{"formula": "RbFeO2", "sg": "#19", "xc": "the RPA on the spins' coupling (on r2SCAN+U's orbitals)", "RPA energy difference ΔE = E(AFM) − E(FM) [meV per magnetic atom]": -328, "superexchange interaction via one bridging anion in the random-phase approximation [meV]": -81.9}